{"formula": "Ba(OH)Br (barium hydroxybromide)", "sg": "Pnma", "case": "bromine-on-oxygen antisite", "xc": "hybrid DFT (HSE06)", "(1+/1-) transition level above the valence band [eV]": 4.15, "(1+/1-) transition level below the conduction band [eV]": 1.60}
{"formula": "IrPS", "sg": "P213", "case": "As on S's site", "xc": "r2SCAN with HSE06 band edges", "(0/1-) acceptor level above the valence band [eV]": 0.23, "(0/1-) acceptor level below the conduction band [eV]": 2.48}
{"formula": "Zn4CdSe4S", "sg": "Imm2", "case": "zinc-site lithium, Wyckoff 4d, x = 0, y = 0.4, z = 0.02", "xc": "r2SCAN with HSE06 band edges", "(0/1-) acceptor level above the valence band [eV]": 0.07, "(0/1-) acceptor level below the conduction band [eV]": 2.23}
{"formula": "Sn5(BF4)F9", "sg": "P21/c", "case": "interstitial F", "xc": "r2SCAN+rVV10 with HSE06 band edges", "(1+/1-) transition level above the valence band [eV]": 1.84, "(1+/1-) transition level below the conduction band [eV]": 3.08}
{"formula": "beta-gallia", "sg": "C2/m", "case": "carbon-zinc pair (C_{O}–Zn_{Ga})", "xc": "hybrid DFT (HSE06)", "remark": "the host may rearrange around C_O–Zn_Ga(+5); C_O–Zn_Ga(+5) may not be converged", "(5+/3+) transition level above the valence band [eV]": 1.75, "(5+/3+) transition level below the conduction band [eV]": 2.44}
{"formula": "Mg2Al4Si5O18", "sg": "Cccm", "case": "Li on Mg's site", "xc": "r2SCAN with HSE06 band edges", "remark": "further charges may be stable", "(0/1-) acceptor level above the valence band [eV]": 1.86, "(0/1-) acceptor level below the conduction band [eV]": 4.86}
{"formula": "Ag3BiO3", "sg": "I41", "case": "interstitial O", "xc": "hybrid DFT (HSE06)", "remark": "further charges may be stable", "(0/2-) transition level above the valence band [eV]": 1.19, "(0/2-) transition level below the conduction band [eV]": 1.43}
{"formula": "RuYNaH6", "sg": "F-43m", "case": "hydrogen-site vacancy", "xc": "DD-RSH-CAM", "(1+/0) donor level above the valence band [eV]": 2.59, "(1+/0) donor level below the conduction band [eV]": 2.48, "(0/1-) acceptor level above the valence band [eV]": 4.05, "(0/1-) acceptor level below the conduction band [eV]": 1.03}
{"formula": "Al2Se3", "sg": "Cc", "case": "interstitial H", "xc": "hybrid DFT (HSE06)", "(1+/1-) transition level above the valence band [eV]": 1.56, "(1+/1-) transition level below the conduction band [eV]": 1.41}
{"formula": "ScAgCaS3", "sg": "P2_1/m", "case": "scandium-site zirconium", "xc": "r2SCAN with HSE06 band edges", "(1+/0) donor level above the valence band [eV]": 1.54, "(1+/0) donor level below the conduction band [eV]": 0.02}
{"formula": "TiMg6O8", "sg": "Fm-3m", "case": "oxygen-site vacancy, 24e site (0.23, 0, 0)", "xc": "r2SCAN with HSE06 band edges", "remark": "further charges may be stable", "(2+/1+) double donor level above the valence band [eV]": 3.01, "(2+/1+) double donor level below the conduction band [eV]": 2.46, "(1+/0) donor level above the valence band [eV]": 4.03, "(1+/0) donor level below the conduction band [eV]": 1.44}
{"formula": "alpha-lanthanum metaborate", "case": "oxygen-site chlorine, at (0.2, 0.42, 0.5), Wyckoff 8f", "xc": "DD-RSH-CAM", "(1+/1-) transition level above the valence band [eV]": 6.43, "(1+/1-) transition level below the conduction band [eV]": 3.20}